1. trigonal Sc5NiN6 (space group P-3m1): DFT (PBEsol) V/N 10.5 Å^3/atom
2. HfZrGe2O8 (space group I-4), +0.75% biaxial strain in the (100) plane: DFT (PBEsol) V/N 10.4 Å^3/atom